Sr3SSe2 (space group P-3m1), (11-20) slab, film thickness 6.5 Å by DFT-HSE06 => ionization potential 4.26 eV